First-principles data

| Crystal | Symmetry | Case | Method | Remark | Formation energy [eV] |
|---|---|---|---|---|---|
| YW4O12 | I4/mmm | neutral W interstitial, 34-atom supercell, elemental reference states | DFT (r2SCAN) | - | 5.06 |
| MgIrRhAl | F-43m | neutral Al antisite on the Ir site, 32-atom supercell, elemental reference states | r2SCAN+D3(BJ)-ATM | doubtful: it includes the strain energy of another functional's geometry | 0.85 |
| In5Al3Sb8 | Pm | neutral In vacancy (site 3 of 5), 32-atom supercell, elemental reference states | DFT (LDA) | doubtful: it includes the strain energy of another functional's geometry | 2.55 |
| LaIr2Al3 | Cmcm | neutral Al interstitial, 24-atom supercell, elemental reference states | DFT (r2SCAN) | - | 2.05 |
| Ta2WSi2 | P4/mbm | neutral Ta vacancy, 30-atom supercell, elemental reference states | PET-OMAD-S (machine-learned potential) | - | 2.02 |
| ScCo4Al3 | P4/mmm | neutral Sc vacancy, 32-atom supercell, elemental reference states | MS1 | doubtful: it includes the strain energy of another functional's geometry | 3.34 |
| Sr3Al2SnO9 | P-3m1 | neutral Al vacancy, 45-atom supercell, elemental reference states | MACE-MPA-0 (machine-learned potential) | - | 11.73 |
| RhNiCu2Al4 | Amm2 | neutral Rh vacancy, 32-atom supercell, elemental reference states | OFR2 | doubtful: it includes the strain energy of another functional's geometry | 1.95 |
| HfTa3N6 | P21/m | neutral Ta vacancy (site 3 of 3), 40-atom supercell, elemental reference states | DFT-PBEsol | - | 7.19 |
| ScHfPt4In2 | P-6m2 | neutral Hf vacancy, 32-atom supercell, elemental reference states | r2SCAN+SOC | doubtful: it includes the strain energy of another functional's geometry | 4.00 |
| Y8ZnP3Te4 | R-3m | neutral Te vacancy (site 1 of 2), 32-atom supercell, elemental reference states | r2SCAN+SOC | doubtful: it includes the strain energy of another functional's geometry | 4.48 |
| PtCuPS2 | Cmc21 | neutral P antisite on the S site (next to 2 Cu and 2 Pt), 30-atom supercell, elemental reference states | GAM | doubtful: it includes the strain energy of another functional's geometry | 0.92 |
| CdAl2S3Se | P1 | neutral Cd antisite on the Al site (site 1 of 2), 35-atom supercell, elemental reference states | MACE-MPA-0 (machine-learned potential) | - | 1.70 |
| Sc5Ag4In | P4/mmm | neutral Ag vacancy (site 2 of 2), 40-atom supercell, elemental reference states | r2SCAN+D3(BJ) | doubtful: it includes the strain energy of another functional's geometry | 1.63 |
| KAg2VO4 | I-42m | neutral V vacancy, 32-atom cell, from the pure elements | OFR2 | doubtful: it includes the strain energy of another functional's geometry | 12.95 |
| Rh3Pt | Pm-3m | neutral Pt vacancy, 32-atom host supercell, Pt-rich regime | DFT-PBEsol | - | 2.33 |